First-principles data

Within r2SCAN+D4, BiCuTe₂ (#62) is found to have a net spin moment of 0.00 Bohr magnetons per atom.

Within OFR2, TiPdGe (#62) is found to have a net spin moment of 0.00 Bohr magnetons per atom.

ZrNbSb (#62) was studied in r2SCAN, where its net spin moment equals 0.00 Bohr magnetons per atom.

PdB₂O₄ (#122) was studied in r2SCAN, where its net spin moment equals 0.00 Bohr magnetons per atom.

Within r2SCANh, ordered Na₀.₀₆₂₅Li₀.₉₃₇₅TaO₃ (#2) is found to have a net spin moment of 0.00 Bohr magnetons per atom.

Within r2SCAN, CaDy₂Te₄ (#10) (remark: 4f moments left out) is found to have a net spin moment of 0.00 Bohr magnetons per atom.

Na24Er7GaBr48 (P-1) was studied in r2SCAN+rVV10 (remark: 4f moments left out), where its net spin moment equals 0.00 Bohr magnetons per atom.

NbN (#189) was studied in r2SCAN, where its net spin moment equals 0.00 Bohr magnetons per atom.

V₂Cu (#11) was studied in r2SCAN, where its net spin moment equals 0.00 Bohr magnetons per atom.

Within PBEsol, SrPd5 (P6/mmm) is found to have a net spin moment of 0.00 Bohr magnetons per atom.

Within HSE06, Cu2SiTe3 (Cc) is found to have a net spin moment of 0.00 Bohr magnetons per atom.

Within r2SCAN, Zr4SiTe2 (I4/mcm) is found to have a net spin moment of 0.00 Bohr magnetons per atom.

LaV₃O₉ (#20) was studied in r2SCAN, where its net spin moment equals 0.00 Bohr magnetons per atom.

LiN₂ (#194) was studied in r2SCAN, where its net spin moment equals 0.00 Bohr magnetons per atom.

Mg₄Ag₅In (#123) was studied in r2SCAN, where its net spin moment equals 0.00 Bohr magnetons per atom.

Within r2SCAN, Cu7Be (P4/mmm) is found to have a net spin moment of 0.00 Bohr magnetons per atom.

Within r2SCAN, Cd₄BeTe₅ (#82) is found to have a net spin moment of 0.00 Bohr magnetons per atom.

Within r2SCAN, Mg2SiO4 (Cmc21) is found to have a net spin moment of 0.00 Bohr magnetons per atom.

Within HSE06, Al₂Si₂O₇ (#15) is found to have a net spin moment of 0.00 Bohr magnetons per atom.

Sc₂₄Al₄₀O₉₅Te (#1) was studied in r2SCAN, where its net spin moment equals 0.00 Bohr magnetons per atom.

Within r2SCAN+rVV10, NaGaGeSe₄ (#82) is found to have a net spin moment of 0.00 Bohr magnetons per atom.

AgC₂N₃ (#152) was studied in r2SCAN+rVV10, where its net spin moment equals 0.00 Bohr magnetons per atom.

Within r2SCAN+rVV10, GaAl₂Te₃ (#12) is found to have a net spin moment of 0.00 Bohr magnetons per atom.

Pb₈Te (#166) was studied in r2SCAN, where its net spin moment equals 0.00 Bohr magnetons per atom.